DFT results

[r²SCAN] cubic GaP (No. 216), Mg dopant on the Ga sublattice at the P-core Lomer dislocation (pure edge), Burgers vector 1/2⟨110⟩, line along ⟨110⟩, glide plane (001), core structure: 5/7 ring, one defect per 15.4 Å of line (remark: the crystal between the cell's cores is strongly sheared): nearest-neighbor distance of Mg in bulk, q = -1 = 2.46 Å, Lowdin charge of Mg, bulk defect in charge state -1 = 1.44 e
[PW6B95-D3(BJ)//ωB97X-D3(BJ)] reactant adduct in the vapor-phase ligand-exchange step Ta(CH₃O)₅ + Zn(C₂H₅)₂ → Ta(C₂H₅)(CH₃O)₄ + Zn(C₂H₅)(CH₃O), spin-zero state (remark: not checked against measurements): relative enthalpy ΔH at 298 K (isolated reactants taken as zero) = -49.5 kJ mol⁻¹
[r2SCAN on HSE06 geometries] zinc blende GaAs, N at the As position adjacent to O at the As position (N(As)–O(As)), charge 0, spin 1/2, about Cs symmetry, nucleus: O with 3 Ga at 1.99 to 2.00 Å, part of the defect, 3.26 Å from the atom with the most spin (remark: this charge is never the stable one): ¹⁷O quadrupolar coupling constant CQ = 7.03 MHz, spin-up minus spin-down electron count in the atom's Voronoi cell = 0.055 electrons
[RPBE//rev-vdW-DF2] SiCl₄ adsorbed on Si-terminated PtSi(011) (axes b < a < c) carrying 5.1 preadsorbed Cl per nm², 1.58 nm² surface supercell (remark: the same calculation in rev-vdW-DF2 missed its lab check on clean surfaces): Ead (negative = bound) = 0.14 eV, change in adsorption energy relative to the clean surface (positive = weaker binding) = -0.10 eV
[HSE] interstitial H near the interface of Al2O3 on Ge(001), 3.9 Å into the Ge from interface 1, the upper (001) face of Ge against Al2O3, bonded to 2 Ge at charge +1, bonded to 1 Ge at charge -1 (remark: one site in one model): M_tot (spin) for charge state +1 = 0.00 Bohr magnetons, H–Ge bond length, the shortest bond of the H atom, in charge state +1 = 1.661 Å, IAO charge of the H atom, charge state +1 = -0.10 e
[DD-RSH-CAM] luzonite-type Ga₀.₇₅Al₀.₂₅As, B at the As position (B(As)), alloy with ordered site occupancies (remark: a further charge may be stable): upper limit of the stable charge-state range = 0.00 e, lowest stable net charge = -2 e
[PBEsol ΔSCF on HSE06 geometries] cation-terminated In₀.₅Ga₀.₅As(001)/Al₂O₃ heterostructure, Ga atom (bonded to 1 O at 1.83 Å and 2 As at 2.45 to 2.47 Å; 3.2 Å from the defect's centre; 0.6 Å into the In0.5Ga0.5As from the interface) at an O vacancy (charge +2; 0.8 Å into the amorphous Al2O3 from the interface) in a stack (remark: atoms' shifts narrowly missed their lab check; one small model of the interface; the alloy is an ordered stand-in; atoms move off their sites): Ga 2p core-level shift relative to the same atom in the defect-free structure = 0.36 eV, Ga 2p initial-state shift referenced to the same atom without the defect = 0.75 eV, final-state component of the Ga 2p CLS vs. the same atom in the defect-free cell = -0.39 eV
[RPBE-D3//r2SCAN+rVV10] SiMe3Cl adsorbed on bare anatase TiO2(001), coverage 0.78 per nm², reacted: split into SiC3H9 (on O) and Cl (on Ti), 1 Si-Cl bond opened (remark: not checked against measurements; the real surface's reconstruction is left out; the surface is metastable, as it has a lower form; other products may be lower): E_ads for reactive adsorption from the gas phase (negative if exothermic) = -2.03 eV
[r²SCAN] amorphous ternary oxide containing indium and zinc in a mole ratio of 1 to 2, O atom (bonded to 2 In and 2 Zn; 2.92 Å from the defect) at an O vacancy holding one H (charge -1; as H on metal; the missing O was bonded to 3 Zn; nearest metals Zn at 1.7 Å, Zn at 1.7 Å, Zn at 2.8 Å, Zn at 3.1 Å and In at 3.1 Å) (remark: not checked against measurements; a learned potential made the glass; it may ionize in a larger cell; metals trap two of the electrons, and in HSE06 such forms are almost never as stable as charge +1; includes a lasting rearrangement of the glass; without the cell's charged background, about 0.2 eV higher per unit of positive charge; with the core hole its sign may differ): ΔEB(O 1s, initial state) with respect to the pristine-film O average = -0.02 eV, initial-state O 1s core-level binding energy shift relative to the same atom in the defect-free structure = -0.33 eV
[HSE] HfO2 (Pca21), Rh on Hf's site (remark: less sure for a partly filled d or f shell; the host's gap may be too narrow): charge-state transition level (2-/3-) referenced to the VBM = 4.38 eV, charge-state transition level (2-/3-) under the CBM = 1.72 eV
[r²SCAN] amorphous ternary oxide containing indium and gallium in a mole ratio of 1 to 1, O atom (bonded to 3 In and 1 Ga; 2.83 Å from the defect) at an O vacancy with one H 2.1 Å away (charge -1; as H on metal; the missing O was bonded to 3 Ga; the metals nearest to the vacant site are Ga at 1.7 Å, In at 1.7 Å, Ga at 2.7 Å, Ga at 3.3 Å and Ga at 3.4 Å) (remark: not checked against measurements; a learned potential made the glass; metals trap two of the electrons, and in HSE06 such forms are almost never as stable as charge +1; includes a lasting rearrangement of the glass; without the cell's charged background, about 0.2 eV higher per unit of positive charge; with the core hole its sign may differ): ΔEB(O 1s, initial state) with respect to the pristine-film O average = 0.25 eV, initial-state O 1s core-level binding energy shift relative to the same atom in the defect-free structure = -0.39 eV
[r²SCAN] amorphous ternary oxide containing indium and zinc in a mole ratio of 1 to 3, O atom (bonded to 1 In and 2 Zn; 2.97 Å from the defect) at interstitial H (charge -1; as H on metal; nearest metals Zn at 1.6 Å, Zn at 1.7 Å, Zn at 2.8 Å, Zn at 3.1 Å and Zn at 3.2 Å) (remark: such values missed their lab check; a learned potential made the glass; usually not the lowest form at this charge; includes a lasting rearrangement of the glass): ¹⁷O quadrupolar coupling constant C_Q = 4.06 MHz, quadrupolar asymmetry = 0.77
[harmonic transition-state theory on rev-vdW-DF2] SiH₃Cl(ads) → SiH₃(ads) + Cl(ads) on iPr-dad-precovered (0.6 nm⁻²) Co/Si-terminated CoSi(100), 1.56 nm² cell, iPr-dad: 1,4-diisopropyl-1,4-diazabutadiene (remark: this method missed its lab check on clean surfaces' barriers; it may split as it lands): log10 of the forward rate coefficient in s⁻¹ at 200 °C = 8.7, log10 of the forward rate coefficient in s⁻¹ at 300 °C = 9.4, log10 of the forward rate coefficient in s⁻¹ at 400 °C = 9.9
[HSE] m-ZrO₂, Nb at the Zr position adjacent to Sc at the Zr position (Nb(Zr)–Sc(Zr)), charge -1, spin 1/2, about C1 symmetry, nucleus: Nb with 7 O at 1.96 to 2.31 Å, part of the defect and with the most spin (remark: transition-metal guests' couplings missed their lab check; the orbital term is left out, and may be large): axial part (A∥ − A_iso)/2 of the niobium-93 hyperfine tensor = 110 MHz
[transition-state theory on RPBE with PBEsol's prefactor] Ag/Rh(111) (single adatom, B step, triangular microfacet) (remark: the same calculation in r2SCAN+rVV10 missed its lab check on barriers; the prefactor is assumed, and may be tenfold off): single-path rate of adatom descent at the step via atomic exchange at 25 °C = 0.00041 s⁻¹, single-path rate of adatom descent at the step via atomic exchange at 100 °C = 0.53 s⁻¹, single-path rate of adatom descent at the step via atomic exchange at 250 °C = 1900 s⁻¹, single-path rate of adatom descent at the step via atomic exchange at 400 °C = 170000 s⁻¹
[rev-vdW-DF2//r2SCAN+rVV10] rutile-structured SnO₂(110) after surface fluorination to 9.3 F/nm², reaction Sn(acnac)* + F* + Hacnac(g) → Sn(acnac)2* + HF(g) (acnac = 4-iminopent-2-en-2-olate) at a top Sn atom (originally bonded to 5 O and 1 F), surface unit cell of 1.29 nm² (remark: not checked against measurements; a state may be metastable; crowded by its periodic images; sensitive to the slab's thickness): reaction energy of the ligand's uptake = 0.47 eV
[transition-state theory on rev-vdW-DF2//r2SCAN+rVV10] a-SiO₂ surface with an areal OH density of 4.1 × 10¹⁴ cm⁻², reaction O-H* + O-SnMe(NMe2)2* → (O)2SnMe(NMe2)* + HNMe2 (later ligand exchange; following O-H* + SnMe(NMe2)3 → O-SnMe(NMe2)2* + HNMe2; the grafted Sn is bonded to one O of the surface), 1.45 nm² surface cell (remark: r2SCAN+rVV10 missed its lab check on barriers; a higher saddle may lie on the way; one patch of a glass that a learned potential made; the products lie above the transition state): log₁₀(k/s⁻¹) for barrier crossing at 100 °C = 7.2, log₁₀(k/s⁻¹) for barrier crossing at 200 °C = 8.2, log₁₀(k/s⁻¹) for barrier crossing at 300 °C = 8.9, log₁₀(k/s⁻¹) for barrier crossing at 400 °C = 9.3
[ωB97M-V//ωB97X-D3(BJ)] the gas-phase dissociative ionization e⁻ + Ni(OH)(dmap) → Ni(OH) + dmap⁺ (rearranged) + 2 e⁻, dmap: 1-dimethylamino-2-propoxo (remark: not checked against measurements): 0 K thermochemical threshold energy = 8.74 eV
[r²SCAN] amorphous ternary oxide containing indium and zinc in a mole ratio of 2 to 1, In atom (bonded to 4 O; 3.04 Å from the defect) at an O vacancy (charge +2; the missing O was bonded to 3 In and 1 Zn; nearest metals In at 2.3 Å, Zn at 2.4 Å, In at 2.7 Å, In at 2.8 Å and In at 3.0 Å) (remark: not checked against measurements; a learned potential made the glass; includes a lasting rearrangement of the glass; without the cell's charged background, about 0.2 eV higher per unit of positive charge; with the core hole its sign may differ): ΔEB(In 1s, initial state) with respect to the pristine-film In average = 0.38 eV, initial-state In 1s core-level binding energy shift relative to the same atom in the defect-free structure = 0.03 eV
[r²SCAN] amorphous In-Ga-Zn oxide (In:Ga:Zn = 1:3:2), O atom (bonded to 1 In and 3 Zn; to 1 In and 2 Zn without the defect; 2.97 Å from the defect) at interstitial H (charge -1; as a hydroxyl; nearest metals Ga at 2.4 Å, Ga at 2.7 Å, Ga at 2.7 Å, In at 2.7 Å and In at 2.8 Å) (remark: not checked against measurements; a learned potential made the glass; metals trap two of the electrons, and in HSE06 such forms are almost never as stable as charge +1; without the cell's charged background, about 0.2 eV higher per unit of positive charge; with the core hole its sign may differ): ΔEB(O 1s, initial state) with respect to the pristine-film O average = -0.06 eV, initial-state O 1s core-level binding energy shift relative to the same atom in the defect-free structure = -0.15 eV
[r²SCAN] orthorhombic Pt₃Ge₂ (No. 63) (remark: not checked against measurements; the lattice has imaginary phonons at 295 K in one or more functionals): SF, summed over both spins = 23.5 Å⁻², ⟨vF⟩ = 7.49 ×10⁵ m/s, DOS at EF = 0.351 states/(eV atom)
[r2SCAN+rVV10] 2×1-reconstructed Si(100) with each dimer atom terminated by one H, reaction Si-H* + VOCl3 → Si-VOCl2* + HCl (ligand exchange on a hydrogen-ended surface), surface cell area 1.18 nm² (remark: not checked against measurements): activation energy with respect to the adsorbed reactant = 1.37 eV, ΔE‡ measured from the infinitely separated reactants = 0.99 eV, energy barrier of the reverse surface reaction, from adsorbed products = 0.15 eV
[HSE] lanthanum- and fluorine-doped tetragonal HfO₂ (space group P42/nmc) with La on 12.5% of the cation sites and F on 6.25% of the anion sites, cell and ions relaxed to zero stress, single Hf₂₈La₄O₆₀F₄ SQS cell (remark: not checked against measurements; the tetragonal cell is distorted, and is tetragonal only on average): calculated Eg (counting any defect levels) = 5.88 eV
[rev-vdW-DF2] HCOOH adsorbate on the Ti-terminated face of bare TiN(111), 1.08 intact molecules per nm² (remark: the same calculation in r2SCAN+rVV10 missed its lab check; may include a change of the slab's magnetic state; at best metastable, as a reacted form is lower in r2SCAN+rVV10): energy of adsorption, negative when adsorption is favorable = -3.02 eV